{"formula": "MnFeGaO4", "sg": "Imma", "xc": "r2SCAN+U", "μ_Mn [Bohr magnetons]": 3.99, "μ_Fe [Bohr magnetons]": -3.99}
{"formula": "LaPd4In8", "sg": "I4/mmm", "xc": "DFT-r2SCAN", "ρλ figure of merit along the worst transport axis [×10⁻¹⁶ Ω m²]": 19.3}